Compound	Case	Method	Remark	Result
CH3C(CH2)(CH3)N adsorbed on Mo(321)	-	rev-vdW-DF2	-	net charge of the adsorbed species by Bader analysis -1.36 e; adsorbate-induced work function change, one adsorbate per 1.11 nm² -0.38 eV; highest-frequency harmonic mode of the adsorbate 2995 cm-1
CHCHCHC(CH)CHC on CN-precovered Ru(0001) (2.0 CN/nm²)	1.02 nm² of surface per periodic cell	rev-vdW-DF2	-	net charge of the adsorbed species by Bader analysis -1.31 e; adsorption-induced work function change -0.73 eV; highest-frequency harmonic mode of the adsorbate 3058 cm-1
W(NtBu)2(NMe2)2 adsorbed on Si(100)-(2×1), with one OH and one H on each dimer, and every OH on the same side of the row	coverage 0.42 per nm², intact	r²SCAN+rVV10	-	net charge of the adsorbed species by Bader partitioning 0.08 e; vacuum level shift upon adsorption -0.36 eV
CH3C(CH2)CH2 on Al-terminated Al3Ta(110)	-	rev-vdW-DF2	-	net charge of the adsorbed species by Bader analysis -0.83 e; adsorbate-induced work function change, one adsorbate per 1.4 nm² -0.22 eV; highest-frequency harmonic mode of the adsorbate 3080 cm-1
AlMe3 adsorbed on hydroxylated tetragonal SrTiO3(001), SrO-ended, with 3.3 OH that bridge two Sr and 3.3 lattice OH per nm²	non-dissociative adsorption, θ = 0.83 nm⁻²	r²SCAN+rVV10	the real surface's reconstruction is left out; the surface is metastable, as it has a lower form; a bond of the surface opens	net charge of the adsorbed species by Bader partitioning 0.00 e; vacuum level shift upon adsorption 0.70 eV
oxygen adatom on amorphous Al2O3 with a surface OH density of 7.2 per nm²	0.90 adsorbates per nm²	r²SCAN+rVV10	one small patch, and a learned potential made the glass; the surface is metastable, as it has a lower form; at best metastable, as a reacted form is lower in r2SCAN+rVV10; a bond of the surface opens	net charge of the adsorbed species by Bader partitioning -0.76 e; vacuum level shift upon adsorption 0.06 eV; magnitude of the net Hirshfeld spin moment on the adsorbate 0.00 Bohr magnetons
BuNH2 adsorbed on amorphous SiO2 with 4.1 F per nm²	non-dissociative adsorption, θ = 0.69 nm⁻²	r²SCAN+rVV10	distant slab atoms move, so it may depend on the cell's size; one small patch, and a learned potential made the glass; the surface is metastable, as it has a lower form	net charge of the adsorbed species by Bader partitioning 0.09 e; vacuum level shift upon adsorption -0.55 eV
Sn(NMe2)4 adsorbed on W(110), with half a layer of O in threefold hollows (2×1)	non-dissociative adsorption, θ = 0.88 nm⁻²	r²SCAN+rVV10	at best metastable, as a reacted form is lower in r2SCAN+rVV10	net charge of the adsorbed species by Bader partitioning 0.22 e; work function change upon adsorption -1.30 eV
RhCl adsorbed on I-precovered Rh(111) with 4.0 I atoms per nm²	1.01 nm² of surface per periodic cell	rev-vdW-DF2	-	net charge of the adsorbed species by Bader analysis -0.31 e; adsorption-induced work function change 0.13 eV; highest-frequency harmonic mode of the adsorbate 249 cm-1
ZrCl4 adsorbed on a free monolayer of h-BN	coverage 0.74 per nm², intact	r²SCAN+rVV10	-	net charge of the adsorbed species by Bader partitioning 0.00 e; vacuum level shift upon adsorption 0.06 eV
cyclo[CH2CH2CH2CH2CH] adsorbed on N/Ti-terminated TiN(100)	-	rev-vdW-DF2	-	net charge of the adsorbed species by Bader analysis -0.54 e; adsorbate-induced work function change, one adsorbate per 1.07 nm² 0.23 eV; highest-frequency harmonic mode of the adsorbate 2985 cm-1
BCl_ads on cobalt (0001)	-	rev-vdW-DF2	-	net charge of the adsorbed species by Bader analysis -0.12 e; adsorbate-induced work function change, one adsorbate per 0.85 nm² 0.09 eV; highest-frequency harmonic mode of the adsorbate 899 cm-1
H adatom on freestanding monolayer MoS2	0.72 adsorbates per nm²	r²SCAN+rVV10	-	net charge of the adsorbed species by Bader partitioning 0.03 e; vacuum level shift upon adsorption -0.15 eV; magnitude of the net Hirshfeld spin moment on the adsorbate 0.08 Bohr magnetons
RhH(PF3)4 adsorbed on Si-terminated MnP-type RhSi(011) (axes b < a < c) precovered with 5.1 I per nm²	1.58 nm² of surface per periodic cell	rev-vdW-DF2	the search may have missed a lower arrangement of the layer	net charge of the adsorbed species by Bader analysis -0.08 e; adsorption-induced work function change -0.05 eV; highest-frequency harmonic mode of the adsorbate 1960 cm-1
OBO adsorbed on Ir(111)	-	rev-vdW-DF2	-	net charge of the adsorbed species by Bader analysis -0.52 e; adsorbate-induced work function change, one adsorbate per 1.03 nm² 0.15 eV; highest-frequency harmonic mode of the adsorbate 1771 cm-1
CHCHCH adsorbed on Si-terminated CoSi2(111)	-	rev-vdW-DF2	-	net charge of the adsorbed species by Bader analysis -1.42 e; adsorbate-induced work function change, one adsorbate per 1.12 nm² -0.50 eV; highest-frequency harmonic mode of the adsorbate 3084 cm-1
SiIOCH(CH2N(CH3)2)(CH3)* on NiSi2(111) (Si-terminated)	-	rev-vdW-DF2	-	net charge of the adsorbed species by Bader analysis -0.18 e; adsorbate-induced work function change, one adsorbate per 1.15 nm² -0.74 eV; highest-frequency harmonic mode of the adsorbate 3047 cm-1
aniline adsorbed on bare anatase TiO2(101)	non-dissociative adsorption, θ = 0.86 nm⁻²	r²SCAN+rVV10	-	net charge of the adsorbed species by Bader partitioning 0.12 e; vacuum level shift upon adsorption -0.77 eV
MoH(NH3)Cp2 adsorbed on Mo/N-terminated β-Mo2N(001)	-	rev-vdW-DF2	-	net charge of the adsorbed species by Bader analysis -1.60 e; adsorbate-induced work function change, one adsorbate per 1.62 nm² -1.09 eV; highest-frequency harmonic mode of the adsorbate 3450 cm-1
Si-terminated TiSi(210) slab (bulk axes b < c < a) with adsorbed cyclic CH(SiCl2)CHCHCHCH	-	rev-vdW-DF2	-	net charge of the adsorbed species by Bader analysis -0.79 e; adsorbate-induced work function change, one adsorbate per 0.97 nm² -0.20 eV; highest-frequency harmonic mode of the adsorbate 3134 cm-1
atomic O adsorbed on Al-terminated θ-CuAl2(001) precovered with 13.7 O per nm²	1.46 nm² of surface per periodic cell	rev-vdW-DF2	the surface itself rearranges; the layer rearranges into a higher form than its reference, and a lower one may exist; the layer has a lower arrangement that the search missed; may include a further rebuilding of the surface	net charge of the adsorbed species by Bader analysis -1.73 e; adsorption-induced work function change -0.17 eV; highest-frequency harmonic mode of the adsorbate 498 cm-1
MeSH adsorbed on bare C54-TiSi2(001)	non-dissociative adsorption, θ = 0.64 nm⁻²	r²SCAN+rVV10	the thin slab distorts; the surface is metastable, as it has a lower form	net charge of the adsorbed species by Bader partitioning -0.03 e; work function change upon adsorption -0.40 eV
hexafluoroacetylacetone (enol) adsorbed on bare cubic TaN(100), distorted	non-dissociative adsorption, θ = 0.65 nm⁻²	r²SCAN+rVV10	the thin slab distorts; the surface is metastable, as it has a lower form	net charge of the adsorbed species by Bader partitioning -1.39 e; work function change upon adsorption 0.54 eV
SiHMe3 adsorbed on bare rutile SnO2(110)	non-dissociative adsorption, θ = 0.78 nm⁻²	r²SCAN+rVV10	at best metastable, as a reacted form is lower in r2SCAN+rVV10	net charge of the adsorbed species by Bader partitioning 0.17 e; vacuum level shift upon adsorption -1.01 eV